Calculated properties

With r²SCAN+U, we obtain for CuPdO2 (space group I4122) (temperature: 400) (remark: without scattering by spins) a largest eigenvalue of κ_lat (r2SCAN+U, phonon BTE, T = 400 K) of 42.38 W m⁻¹ K⁻¹, an average lattice thermal conductivity of the isotopically pure crystal at 400 K (BTE, r2SCAN+U) of 43.45 W m⁻¹ K⁻¹, a r2SCAN+U phonon thermal conductivity in the a direction at 400 K from Boltzmann transport theory of 42.38 W m⁻¹ K⁻¹, a lattice thermal conductivity along the b axis at 400 K (BTE, r2SCAN+U) of 42.38 W m⁻¹ K⁻¹ and a κ_ph ∥ c (400 K, BTE, r2SCAN with Hubbard U) of 40.28 W m⁻¹ K⁻¹.